- bare amorphous HfO2, C atom (bonded to 3 H and C) of intact adsorbed EtOH, coverage 0.84 per nm²: r2SCAN+rVV10 (remark: one small patch, and a learned potential made the glass; at best metastable, as a reacted form is lower) smallest bond length d(C–H) 1.09 Å, length of the longest carbon–hydrogen bond 1.10 Å, C-C bond distance 1.51 Å, height h above the top non-H atom of the adsorbate-free slab 0.9 Å
- gas-phase ligand exchange between Cu(acac)2 and SiH₂I₂ yielding Cu(acac)I and SiH₂IOC(CH₃)(CHC(CH₃)(O)), acac: acetylacetonate: PBE0-D3(BJ)//ωB97X-D3(BJ) (remark: not checked against measurements) enthalpy of reaction at 298 K -8.1 kJ/mol
- Al₃YN₄ [Cm, #8], Ba on the Al site (Ba(Al)), atomically ordered alloy, substitution at the 2a Wyckoff site, 4 neighbouring N atoms, average site–N distance 1.96 Å: DD-RSH-CAM (remark: this method missed its lab check on levels) emission linewidth at 300 K for electron capture by the 0 charge state 0.60 eV
- single Bi adatom on Si(100)-(2×1):Cl (1 Cl per Si dimer atom): transition-state theory on r2SCAN+rVV10 (remark: this method missed its lab check on barriers; the adatom is metastable, as it's lower once it enters or rearranges the surface; only a scale, as the barrier is under 3 kT) k_hop per path along the easiest direction (T = 25 °C) 9.2e+10 s⁻¹, k_hop per path along the easiest direction (T = 100 °C) 1.2e+11 s⁻¹, k_hop per path along the easiest direction (T = 250 °C) 1.7e+11 s⁻¹, k_hop per path along the easiest direction (T = 400 °C) 2e+11 s⁻¹
- zircon (ZrSiO₄), Al interstitial defect (Alᵢ): r²SCAN (remark: this charge state isn't settled) closest aluminum–oxygen distance, charge state -1 1.71 Å, closest aluminum–oxygen distance, charge state -3 1.81 Å
- amorphous In-Ga oxide (In:Ga = 1:2), O atom (neighbours Ga at 1.84 Å (which has 3 O), Ga at 1.93 Å (5 O), In at 2.10 Å (6 O); 4.67 Å from the defect) at an O vacancy holding one H (charge 0; as H on metal; the missing O was bonded to 1 In and 2 Ga; nearest metals Ga at 1.8 Å, In at 2.2 Å, Ga at 2.3 Å, Ga at 3.3 Å and Ga at 3.7 Å): r²SCAN (remark: not checked against measurements; a learned potential made the glass; this form is never the stable one in HSE06) A_iso(¹⁷O) -46.8 MHz, principal ¹⁷O hyperfine coupling constant of smallest magnitude -32.0 MHz, ¹⁷O hyperfine principal value (intermediate in magnitude) -32.0 MHz, principal ¹⁷O hyperfine coupling constant of largest magnitude -76.5 MHz
- wurtzite GaN [P63mc], Fe on Ga's site next to Li on Ga's site, in its lowest form at each charge: DD-r2SCAN (remark: its two charges lie on unlike sites or axes; not checked against measurements) double acceptor level (-/2-) above Ev 1.59 eV, pressure coefficient of ε(-1/-2) − EV 2 meV/GPa, pressure dependence of the (-1/-2) level depth below EC, d(EC − ET)/dP 35 meV/GPa
- OH-bearing amorphous Al₂O₃, rearranged, recoil ejection of Al(OH) from the surface, E_recoil = 17.14 eV applied to Al(OH) as a whole along the outward surface normal, 3 Al-O surface bonds, Al 1.63 Å below the topmost atom, 1.11 nm² cell, 0 K, single trajectory, desorbing fragment = kicked atoms and any ligands dragged along, minus those lost: r2SCAN molecular dynamics (remark: a learned potential made the glass) E_kin,n of the outgoing fragment at 83.8 fs 0.69 eV